Simulation summary

At the r²SCAN level, an In atom (neighbours O at 2.05, 2.09, 2.10, 2.16 and 2.20 Å; nearest metal Ga at 3.00 Å; 4.78 Å from the defect) at an O vacancy holding one H (charge 0; as H on metal; the missing O was bonded to 3 In and 1 Zn; nearest metals In at 1.8 Å, Zn at 2.2 Å, In at 2.5 Å, In at 2.7 Å and In at 2.8 Å) in underdense amorphous InGaZnO4 of density 5.53 g/cm³ (remark: not checked against measurements; a learned potential made the glass; it may ionize in a larger cell; this method's Ga and In couplings were 30 to 70% too small in two measured radicals; the isotropic part lacks core polarization; this form is never the stable one in HSE06) shows a ¹¹⁵In Fermi contact hyperfine coupling of 61.1 MHz, a smallest-magnitude eigenvalue of the In-115 hyperfine matrix of 60.4 MHz, a principal ¹¹⁵In hyperfine coupling constant of intermediate magnitude of 60.7 MHz and a strongest principal hyperfine coupling to the indium-115 nucleus of 62.1 MHz.